Simulation summary

Compound; Space group; System; Method; Remark; Result
AgHfZn; #189; (10-10) surface, 13.4 Å film; HSE06; -; electronic DOS in a window of about ±0.2 eV centered on the Fermi energy 0.624 states/eV per atom
BaGa2Ni2; #139; -; HSE06; -; electronic DOS in a window of about ±0.2 eV centered on the Fermi energy 0.484 states/eV per atom
PbTe3; #129; (100) surface, 8.9 Å film; r²SCAN+rVV10; doubtful; electronic DOS in a window of about ±0.2 eV centered on the Fermi energy 0.374 states/eV per atom
AsBa2; -; (100) film, about 10 Å thick; PBEsol; -; electronic DOS in a window of about ±0.2 eV centered on the Fermi energy 0.680 states/eV per atom
PtNi2Cu5; I4/mmm; -; r²SCAN; -; "electronic DOS in a window of about ±0.2 eV centered on the Fermi energy 0.659 states/eV per atom; G_Hill 63.94 GPa; polycrystalline Young's modulus (Hill) 172.6 GPa; C11 244.7 GPa; C12 157.8 GPa; C13 173.3 GPa"
TaW6; #139; (001) surface, 11.1 Å film; r²SCAN+SOC; -; electronic DOS in a window of about ±0.2 eV centered on the Fermi energy 0.826 states/eV per atom
AlPt2SiZn4; #187; -; EV93; -; electronic DOS in a window of about ±0.2 eV centered on the Fermi energy 0.156 states/eV per atom
Ge4NbW; #12; -; PBEsol; -; electronic DOS in a window of about ±0.2 eV centered on the Fermi energy 0.288 states/eV per atom
Sc4AgZn; P4/mmm; -; r²SCAN+rVV10; -; electronic DOS in a window of about ±0.2 eV centered on the Fermi energy 1.468 states/eV per atom
CoGe2; C2/m; -; HISS; -; electronic DOS in a window of about ±0.2 eV centered on the Fermi energy 0.317 states/eV per atom
CoPtNi2Al2; P4mm; (110) surface, 8.0 Å film; HSE06; -; "electronic DOS in a window of about ±0.2 eV centered on the Fermi energy 0.338 states/eV per atom; spin polarization near EF -4.91 %; largest local magnetic moment (spin contribution) 1.974 μ_B"
AgY3Zn2; #123; (101) surface, 13.4 Å film; MS-B86bl; -; electronic DOS in a window of about ±0.2 eV centered on the Fermi energy 0.875 states/eV per atom
Ag3MgZn3; -; (0001) film, about 9 Å thick (on the ordered crystal's own axes); r²SCAN; -; electronic DOS in a window of about ±0.2 eV centered on the Fermi energy 0.361 states/eV per atom
LaPbPd; #189; (10-10) surface, 13.4 Å film; r²SCAN+rVV10; -; electronic DOS in a window of about ±0.2 eV centered on the Fermi energy 0.506 states/eV per atom
Ca2In3; Fdd2; (100) surface, 10.8 Å film; PBEsol; -; electronic DOS in a window of about ±0.2 eV centered on the Fermi energy 0.661 states/eV per atom
LaPtAlSi2; I4mm; -; r²SCAN+SOC; -; electronic DOS in a window of about ±0.2 eV centered on the Fermi energy 0.321 states/eV per atom
Co2PtSi2; -; (100) film, about 13 Å thick (on the ordered crystal's own axes), with Ir for the outermost Co; HSE06; -; electronic DOS in a window of about ±0.2 eV centered on the Fermi energy 0.440 states/eV per atom
Ag2Cu4Ni; #107; (100) surface, 6.9 Å film; r²SCAN; -; electronic DOS in a window of about ±0.2 eV centered on the Fermi energy 0.430 states/eV per atom
Ag2LaSn; #194; (10-10) surface, 12.4 Å film; r²SCAN+SOC; -; electronic DOS in a window of about ±0.2 eV centered on the Fermi energy 0.562 states/eV per atom
V4N3; I4/mmm; (100) surface, 6.1 Å film; r²SCAN; -; electronic DOS in a window of about ±0.2 eV centered on the Fermi energy 0.742 states/eV per atom
SeTeU; #62; (110) surface, 3.7 Å film; LDA; -; "electronic DOS in a window of about ±0.2 eV centered on the Fermi energy 3.274 states/eV per atom; spin polarization near EF 100 %; largest local magnetic moment (spin contribution) 2.116 μ_B"
Hf3Ta2Se10; C2/m; sheet, 1 layer; rVV10; -; electronic DOS in a window of about ±0.2 eV centered on the Fermi energy 0.380 states/eV per atom
As4La5P; #71; (010) surface, 9.1 Å film; vdW-DF3-opt1; -; electronic DOS in a window of about ±0.2 eV centered on the Fermi energy 0.049 states/eV per atom
Bi2HgSn2; #2; -; PBEsol; -; electronic DOS in a window of about ±0.2 eV centered on the Fermi energy 0.480 states/eV per atom
InPt2Sc; #123; (110) surface, 21.9 Å film; HSE06; -; electronic DOS in a window of about ±0.2 eV centered on the Fermi energy 0.289 states/eV per atom
AsSc4Te3; #139; (100) surface, 14.2 Å film; LDA; -; electronic DOS in a window of about ±0.2 eV centered on the Fermi energy 0.673 states/eV per atom
CoGe4Ir2; -; (110) film, about 10 Å thick (on the ordered crystal's own axes), with Al for the outermost Ge; optB88-vdW; -; electronic DOS in a window of about ±0.2 eV centered on the Fermi energy 0.604 states/eV per atom
Co2Fe6N; #139; (101) surface, 16.5 Å film; PBEsol; -; "electronic DOS in a window of about ±0.2 eV centered on the Fermi energy 0.961 states/eV per atom; spin polarization near EF -40.51 %; largest local magnetic moment (spin contribution) 2.368 μ_B"
Mo4TaW2; #107; (110) surface, 4.5 Å film; PBEsol; -; electronic DOS in a window of about ±0.2 eV centered on the Fermi energy 1.169 states/eV per atom
Ba4InO; #88; (001) surface, 18.0 Å film; HSE06; -; electronic DOS in a window of about ±0.2 eV centered on the Fermi energy 0.846 states/eV per atom
C6NbTi5; #12; (010) surface, 4.6 Å film; v2-sregTM; -; electronic DOS in a window of about ±0.2 eV centered on the Fermi energy 0.541 states/eV per atom
AlRh2Sc3; #123; (110) surface, 6.8 Å film; PBEsol; doubtful; electronic DOS in a window of about ±0.2 eV centered on the Fermi energy 0.740 states/eV per atom